At the r²SCAN level, CdP2 in I4_122 (carriers: holes, per-atom: 0.1) shows a superconducting temperature with 0.1 holes per atom in r2SCAN of 5.1 K, a superconducting temperature by anisotropic theory with 0.1 holes per atom in r2SCAN of 5.7 K, an electron-phonon coupling λ with 0.1 holes per atom in r2SCAN of 0.72 and a logarithmic mean energy of the phonons that couple with 0.1 holes per atom in r2SCAN of 13.4 meV. According to r²SCAN, BiAl2P in I-42d (carriers: holes, per-atom: 0.1) has a superconducting temperature with 0.1 holes per atom in r2SCAN of 11.0 K, a superconducting temperature by anisotropic theory with 0.1 holes per atom in r2SCAN of 11.4 K, an electron-phonon coupling λ with 0.1 holes per atom in r2SCAN of 1.44 and a logarithmic mean energy of the phonons that couple with 0.1 holes per atom in r2SCAN of 7.6 meV. According to r²SCAN, PbCa3Te4 in Pm-3m (carriers: holes, per-atom: 0.1) has a superconducting temperature with 0.1 holes per atom in r2SCAN of 1.3 K, a superconducting temperature by anisotropic theory with 0.1 holes per atom in r2SCAN of 2.9 K, an electron-phonon coupling λ with 0.1 holes per atom in r2SCAN of 0.54 and a logarithmic mean energy of the phonons that couple with 0.1 holes per atom in r2SCAN of 7.6 meV. According to r²SCAN, Ga2MgSiAs4 in Pmn2_1 (carriers: holes, per-atom: 0.1) has a superconducting temperature with 0.1 holes per atom in r2SCAN of 0.7 K, a superconducting temperature by anisotropic theory with 0.1 holes per atom in r2SCAN of 0.6 K, an electron-phonon coupling λ with 0.1 holes per atom in r2SCAN of 0.42 and a logarithmic mean energy of the phonons that couple with 0.1 holes per atom in r2SCAN of 13.7 meV. At the r²SCAN level, Bi2S3 in P6_3mc (carriers: holes, per-atom: 0.1) shows a superconducting temperature with 0.1 holes per atom in r2SCAN of 4.6 K, a superconducting temperature by anisotropic theory with 0.1 holes per atom in r2SCAN of 5.0 K, an electron-phonon coupling λ with 0.1 holes per atom in r2SCAN of 0.73 and a logarithmic mean energy of the phonons that couple with 0.1 holes per atom in r2SCAN of 11.0 meV. According to r²SCAN, c-BAs (carriers: holes, per-atom: 0.1) has a superconducting temperature with 0.1 holes per atom in r2SCAN of 0.9 K, a superconducting temperature by anisotropic theory with 0.1 holes per atom in r2SCAN of 0.9 K, an electron-phonon coupling λ with 0.1 holes per atom in r2SCAN of 0.36 and a logarithmic mean energy of the phonons that couple with 0.1 holes per atom in r2SCAN of 48.3 meV. At the r²SCAN level, ZnCdSiTe4 in I-4 (carriers: holes, per-atom: 0.1) shows a superconducting temperature with 0.1 holes per atom in r2SCAN of 2.7 K, a superconducting temperature by anisotropic theory with 0.1 holes per atom in r2SCAN of 3.0 K, an electron-phonon coupling λ with 0.1 holes per atom in r2SCAN of 0.69 and a logarithmic mean energy of the phonons that couple with 0.1 holes per atom in r2SCAN of 7.8 meV. At the r²SCAN level, alpha-GeTe in R3m (carriers: holes, per-atom: 0.1) shows a superconducting temperature with 0.1 holes per atom in r2SCAN of 1.6 K, a superconducting temperature by anisotropic theory with 0.1 holes per atom in r2SCAN of 1.8 K, an electron-phonon coupling λ with 0.1 holes per atom in r2SCAN of 0.57 and a logarithmic mean energy of the phonons that couple with 0.1 holes per atom in r2SCAN of 8.0 meV. In experiments on GeTe (R3m), the superconducting temperature is 0.3 K (1.5e+21 carriers per cm³, p-type, Ge-deficient). According to r²SCAN, SnCdHgS4 in Imma (carriers: holes, per-atom: 0.1) has a superconducting temperature with 0.1 holes per atom in r2SCAN of 0.0 K, a superconducting temperature by anisotropic theory with 0.1 holes per atom in r2SCAN of 0.0 K, an electron-phonon coupling λ with 0.1 holes per atom in r2SCAN of 0.31 and a logarithmic mean energy of the phonons that couple with 0.1 holes per atom in r2SCAN of 11.1 meV. According to r²SCAN, ordered TlAgTe0.5S0.5 in P2_1/m (carriers: holes, per-atom: 0.1) has a superconducting temperature with 0.1 holes per atom in r2SCAN of 2.5 K, a superconducting temperature by anisotropic theory with 0.1 holes per atom in r2SCAN of 2.6 K, an electron-phonon coupling λ with 0.1 holes per atom in r2SCAN of 1.08 and a logarithmic mean energy of the phonons that couple with 0.1 holes per atom in r2SCAN of 2.7 meV. At the r²SCAN level, GaS in Pnnm (carriers: holes, per-atom: 0.1) shows a superconducting temperature with 0.1 holes per atom in r2SCAN of 1.0 K, a superconducting temperature by anisotropic theory with 0.1 holes per atom in r2SCAN of 1.3 K, an electron-phonon coupling λ with 0.1 holes per atom in r2SCAN of 0.43 and a logarithmic mean energy of the phonons that couple with 0.1 holes per atom in r2SCAN of 16.1 meV. According to r²SCAN, MoS2 in P6_3/mmc (carriers: holes, per-atom: 0.1) has a superconducting temperature with 0.1 holes per atom in r2SCAN of 1.1 K, a superconducting temperature by anisotropic theory with 0.1 holes per atom in r2SCAN of 1.7 K, an electron-phonon coupling λ with 0.1 holes per atom in r2SCAN of 0.40 and a logarithmic mean energy of the phonons that couple with 0.1 holes per atom in r2SCAN of 25.2 meV. Experimentally, MoS2 (P63/mmc) has a superconducting temperature of 9.4 K (single crystal, electron-doped by ionic-liquid gating). At the r²SCAN level, wurtzite GaAs in P63mc (carriers: holes, per-atom: 0.1) shows a superconducting temperature with 0.1 holes per atom in r2SCAN of 0.0 K, a superconducting temperature by anisotropic theory with 0.1 holes per atom in r2SCAN of 0.0 K, an electron-phonon coupling λ with 0.1 holes per atom in r2SCAN of 0.29 and a logarithmic mean energy of the phonons that couple with 0.1 holes per atom in r2SCAN of 16.1 meV. According to r²SCAN, BiCa6SbN2 in Fm-3m (carriers: holes, per-atom: 0.1) has a superconducting temperature with 0.1 holes per atom in r2SCAN of 0.0 K, a superconducting temperature by anisotropic theory with 0.1 holes per atom in r2SCAN of 0.0 K, an electron-phonon coupling λ with 0.1 holes per atom in r2SCAN of 0.17 and a logarithmic mean energy of the phonons that couple with 0.1 holes per atom in r2SCAN of 23.2 meV. At the r²SCAN level, CdBeS2 in I-42d (carriers: holes, per-atom: 0.1) shows a superconducting temperature with 0.1 holes per atom in r2SCAN of 1.7 K, a superconducting temperature by anisotropic theory with 0.1 holes per atom in r2SCAN of 2.2 K, an electron-phonon coupling λ with 0.1 holes per atom in r2SCAN of 0.46 and a logarithmic mean energy of the phonons that couple with 0.1 holes per atom in r2SCAN of 22.2 meV. At the r²SCAN level, GeSb in C2/m (carriers: holes, per-atom: 0.1) shows a superconducting temperature with 0.1 holes per atom in r2SCAN of 0.2 K, a superconducting temperature by anisotropic theory with 0.1 holes per atom in r2SCAN of 0.4 K, an electron-phonon coupling λ with 0.1 holes per atom in r2SCAN of 0.38 and a logarithmic mean energy of the phonons that couple with 0.1 holes per atom in r2SCAN of 8.7 meV. At the r²SCAN level, AlLiGe2P4 in I-4 (carriers: holes, per-atom: 0.1) shows a superconducting temperature with 0.1 holes per atom in r2SCAN of 5.9 K, a superconducting temperature by anisotropic theory with 0.1 holes per atom in r2SCAN of 6.2 K, an electron-phonon coupling λ with 0.1 holes per atom in r2SCAN of 0.73 and a logarithmic mean energy of the phonons that couple with 0.1 holes per atom in r2SCAN of 15.3 meV. At the r²SCAN level, Al2TeSe in R3m (carriers: holes, per-atom: 0.1) shows a superconducting temperature with 0.1 holes per atom in r2SCAN of 1.7 K, a superconducting temperature by anisotropic theory with 0.1 holes per atom in r2SCAN of 2.2 K, an electron-phonon coupling λ with 0.1 holes per atom in r2SCAN of 0.59 and a logarithmic mean energy of the phonons that couple with 0.1 holes per atom in r2SCAN of 8.8 meV. According to r²SCAN, zinc blende AlP in F-43m (carriers: holes, per-atom: 0.1) has a superconducting temperature with 0.1 holes per atom in r2SCAN of 0.9 K, a superconducting temperature by anisotropic theory with 0.1 holes per atom in r2SCAN of 0.9 K, an electron-phonon coupling λ with 0.1 holes per atom in r2SCAN of 0.41 and a logarithmic mean energy of the phonons that couple with 0.1 holes per atom in r2SCAN of 21.4 meV. At the r²SCAN level, SiN in P63/mmc (carriers: holes, per-atom: 0.1) shows a superconducting temperature with 0.1 holes per atom in r2SCAN of 19.3 K, a superconducting temperature by anisotropic theory with 0.1 holes per atom in r2SCAN of 20.2 K, an electron-phonon coupling λ with 0.1 holes per atom in r2SCAN of 0.94 and a logarithmic mean energy of the phonons that couple with 0.1 holes per atom in r2SCAN of 26.3 meV. At the r²SCAN level, chalcopyrite BeSiN2 (carriers: holes, per-atom: 0.1) shows a superconducting temperature with 0.1 holes per atom in r2SCAN of 29.5 K, a superconducting temperature by anisotropic theory with 0.1 holes per atom in r2SCAN of 30.2 K, an electron-phonon coupling λ with 0.1 holes per atom in r2SCAN of 0.82 and a logarithmic mean energy of the phonons that couple with 0.1 holes per atom in r2SCAN of 52.5 meV. According to r²SCAN, TeSe2 in C2 (carriers: holes, per-atom: 0.1) has a superconducting temperature with 0.1 holes per atom in r2SCAN of 1.2 K, a superconducting temperature by anisotropic theory with 0.1 holes per atom in r2SCAN of 1.3 K, an electron-phonon coupling λ with 0.1 holes per atom in r2SCAN of 0.53 and a logarithmic mean energy of the phonons that couple with 0.1 holes per atom in r2SCAN of 7.8 meV. According to r²SCAN, B2AsP in R3m (carriers: holes, per-atom: 0.1) has a superconducting temperature with 0.1 holes per atom in r2SCAN of 1.9 K, a superconducting temperature by anisotropic theory with 0.1 holes per atom in r2SCAN of 1.9 K, an electron-phonon coupling λ with 0.1 holes per atom in r2SCAN of 0.40 and a logarithmic mean energy of the phonons that couple with 0.1 holes per atom in r2SCAN of 50.2 meV. At the r²SCAN level, ordered Hg0.5Cd0.5P2 in Pc (carriers: holes, per-atom: 0.1) shows a superconducting temperature with 0.1 holes per atom in r2SCAN of 16.5 K, a superconducting temperature by anisotropic theory with 0.1 holes per atom in r2SCAN of 17.4 K, an electron-phonon coupling λ with 0.1 holes per atom in r2SCAN of 1.41 and a logarithmic mean energy of the phonons that couple with 0.1 holes per atom in r2SCAN of 11.7 meV.